1. Zr₃CN₂ [P3̄m1, no. 164]: PET-OMAD-S (machine-learned potential) shear modulus (Hill average) 144.1 GPa, Young's modulus (Hill average) 357.3 GPa, elastic constant C11 412.4 GPa, elastic constant C12 127.1 GPa, elastic constant C13 150.5 GPa, elastic constant C33 380.8 GPa
2. PdAuSn₈ [C222, no. 21]: SevenNet-0 (machine-learned potential) shear modulus (Hill average) 7.83 GPa, Young's modulus (Hill average) 22.30 GPa